Formula, Theory, Result
hafnium in a silica zeolite of chabazite topology with 0 germanium atoms, r2SCAN-D4, H2O binding energy (BE) 87.4 kJ mol⁻¹; CH3CN binding energy (BE) 109 kJ mol⁻¹; ρ 1.79 g/cm³; largest free sphere diameter 3.5 Å
CHA-SiGeO4 (0 CH2 bridges), r2SCAN-D4, H2O binding energy (BE) 43.3 kJ mol⁻¹; ρ 2.07 g/cm³
CHA-SiO2 (8 CF2 bridges), r2SCAN-D4, H2O binding energy (BE) 61.9 kJ mol⁻¹; ρ 1.88 g/cm³